First-principles data

Formula, Symmetry, System, Theory, Remark, Result
Rh2LaSi2N, I4/mmm, "P on the N site, 1-in-5 replacement", SevenNet-l3i5 (machine-learned potential), -, substitutional energy 1.25 eV
OsOF3, Cmcm, -, r2SCAN+D3(BJ), doubtful, density of states within about 0.2 eV of the Fermi energy 0.139 states/eV per atom
Ti3Pd2PtGe2Si, Amm2, -, HSE06, doubtful: it includes the strain energy of another functional's geometry, ΔEf -0.88 eV per atom
Cu3NiSc4, P4/mmm, "(110)-oriented surface, 6.7 Å thick film", PBEsol, -, calculated energy gap 0.00 eV
ordered Mg0.5Zn0.5MoO4, P2, "Ta on the Mo site (site 1 of 2), 1-in-4 replacement", r2SCAN, -, total magnetization of the cell 1 Bohr magnetons; highest spin moment of any atom 0.128 Bohr magnetons
Al4Ir5Ta, P4/mmm, -, r2SCAN, -, density of states within about 0.4 eV of the Fermi energy 0.193 states/eV per atom
W4ZrO12, I4/mmm, -, rSCAN, -, density of states within about 0.4 eV of the Fermi energy 0.262 states/eV per atom
Li2Cu2In8As3PS8, Pm, -, r2SCAN, doubtful, directionally averaged hole effective mass (harmonic mean) 0.333 m0
H4Mn2P2SO9, P1, two solute atoms near each other, vdW-DF-cx, not the ground state; doubtful: it includes the strain energy of another functional's geometry, E(pair) − E(isolated defects) 0.078 eV
VK2Br6, Fm-3m, "(111)-oriented surface, 11.7 Å thick film", r2SCAN, "doubtful: the run may have ended in a false, metastable or unconverged electronic or spin state", density of states within about 0.2 eV of the Fermi energy 0.538 states/eV per atom; near-EF spin polarization 99.82 %
Al2Ru, I4/mmm, "Rh on the Al site, 1-in-18 replacement", PBEsol, -, substitutional energy 0.59 eV
L12 Pt3Ti, Pm-3m, "Pb on the Ti site, 1-in-8 replacement", r2SCAN+rVV10, -, substitutional energy 3.14 eV